Computed values

Crystal; Symmetry; Theory; Remark; Magnetic moment [μB/atom]
orthorhombic Sn3Ga2Sr; No. 63; r2SCAN meta-GGA; -; 0.00
orthorhombic MgK6Si8; No. 19; r2SCAN meta-GGA; -; 0.00
monoclinic Nb3K2SbO11; No. 5; r2SCAN meta-GGA; -; 0.00
ScRuN; Ibam; r2SCAN meta-GGA; -; 0.00
monoclinic TlSbSe2; No. 11; r2SCAN+rVV10; -; 0.00
monoclinic Bi2Sn3; No. 15; r2SCAN+rVV10; -; 0.00
monoclinic BiSi2Se6; No. 4; r2SCAN+rVV10; -; 0.00
LaYCo4B4; P4/mmm; r2SCAN meta-GGA; -; 0.00
CsFeMoO5; P21; r2SCAN meta-GGA; -; 0.00
SrLa4Ge2BiO; I4/mcm; r2SCAN meta-GGA; -; 0.00
monoclinic Al3Er2N5; No. 10; r2SCAN meta-GGA; 4f moments left out; 0.00
ZnBe3Se4; P-43m; r2SCAN meta-GGA; -; 0.00
tetragonal Pt3Ni2; No. 83; r2SCAN meta-GGA; -; 0.57
cubic AuMnSb; No. 216; r2SCAN+rVV10; -; 0.00
orthorhombic Be2Zn2MgTe5; No. 33; r2SCAN+rVV10; -; 0.00
IrZn2Sb; Cm; r2SCAN+rVV10; -; 0.00